r²SCAN+U gives triclinic CrFeLi2O4 (space group No. 2) an effective density of valence states at 300 K of 8.7e+19 per cm³, a distance to the next valence band of its spin of 0.09 eV and a distance to the valence top of the other spin of 0.49 eV.
DFT-r2SCAN gives rhombohedral RePm6O12 (space group No. 148) an effective density of valence states at 300 K of 8.9e+20 per cm³, a distance to the next valence band of its spin of 1.74 eV and a distance to the valence top of the other spin of 1.80 eV.